Computed values

crystal  symmetry  system  theory  remark  result
Hf2CN  #12  (010) face, 6.5 Å thick film  rev-vdW-DF2  doubtful  average DOS within approximately ±0.2 eV of the Fermi level 0.572 states/eV per atom
IrCu  #187  -  PBE  -  average DOS within approximately ±0.2 eV of the Fermi level 1.164 states/eV per atom; average electron speed at the Fermi level 3.019 10⁵ m/s